Calculated properties

compound & symmetry & case & method & calculated band gap [eV] & measured \\
\hline
Mn$_{2}$Co$_{2}$NiSn & P$\bar{3}$m1, no. 164 & - & GGA-PBE & 0.00 & - \\
Fr$_{4}$SnPo$_{2}$Se & Cmc2$_{1}$, no. 36 & - & HSE & 2.27 & - \\
LaPtO$_{3}$ & P2$_{1}$/c, no. 14 & - & HSE & 2.52 & - \\
Ni$_{6}$Fe$_{3}$Se$_{4}$S$_{4}$ & R3m, no. 160 & - & GGA-PBE & 0.00 & - \\
hafnium dinitride & P6$_{3}$/mmc, no. 194 & - & an optimally tuned hybrid with spin-orbit coupling & 2.36 & - \\
Nb$_{2}$CCl$_{2}$ MXene & P$\bar{3}$m1, no. 164 & - & r2SCAN+rVV10 & 0.00 & Nb2CCl2 (MXene): band gap = 0 eV (a metal, no gap) \\
AlSbTe & Cmc2$_{1}$, no. 36 & - & r2SCANh & 2.22 & - \\
LaCu$_{3}$Mn$_{4}$O$_{12}$ & P$\bar{1}$, no. 2 & - & r²SCAN & 0.00 & - \\
CaAu$_{2}$O$_{3}$ & Pccm, no. 49 & - & r²SCAN & 0.00 & - \\
vacancy-ordered double perovskite rubidium hexabromopalladate & - & - & HSE & 1.31 & - \\
Ba$_{3}$In$_{2}$P$_{4}$ & Pnnm, no. 58 & - & r²SCAN & 0.81 & - \\
RbNbTeO$_{6}$ & Imma, no. 74 & - & an optimally tuned hybrid with spin-orbit coupling & 4.65 & - \\
NaAu$_{3}$Se$_{2}$ & P$\bar{3}$m1, no. 164 & - & HSE & 1.34 & - \\
iridium disulfide & P$\bar{3}$m1, no. 164 & spin polarization neglected & r2SCAN+rVV10 & 0.00 & IrS2 (Pnma): optical gap = 0.9 eV (300 K, direct) \\
YAlF$_{6}$ & R$\bar{3}$, no. 148 & - & HSE & 9.87 & - \\
Lu$_{2}$Sc$_{2}$N$_{2}$S$_{3}$ & C2/m, no. 12 & - & HSE & 2.50 & - \\
Au$_{3}$P$_{3}$H$_{4}$ & C2/c, no. 15 & start: HSE06 & GW (G0W0@HSE06) & 3.84 & - \\
LiScSi & F$\bar{4}$3m, no. 216 & - & r2SCAN+rVV10 & 0.83 & - \\
LuY$_{2}$O$_{4}$I & Cmcm, no. 63 & - & HSE & 5.46 & - \\
BaGd2Te4 & Pnma & - & r2SCAN+rVV10 & 1.15 & - \\
Lu$_{2}$O$_{2}$IBr & P2/m, no. 10 & - & HSEsol & 3.48 & - \\
potassium arsenite & Pbcm, no. 57 & - & HSE & 5.13 & - \\
Ga(OH)$_{3}$ & Cc, no. 9 & spin polarization neglected & r2SCAN+rVV10 & 4.80 & - \\
BaCuO2 & P4/mmm & - & r²SCAN & 0.00 & - \\